Simulation summary

* AlCl3 adsorbed on bare In0.5Ga0.5As(110), coverage 0.69 per nm², intact: HSE06-D3//r²SCAN+rVV10 (remark: the same calculation in r2SCAN+rVV10 missed its lab check; the alloy is an ordered stand-in; counts from the monomer, though the vapour can be largely dimers) adsorbate binding energy Eb (more negative = stronger binding) -2.45 eV